First-principles data

MoWN2 (space group P-3m1, no. 164), -3.6% uniaxial strain along [0001], other dimensions held / DFT-LDA / density of electronic states g(E) within roughly 0.2 eV on either side of the Fermi level: 0.414 states/eV per atom / average v_F: 7.486 10⁵ m/s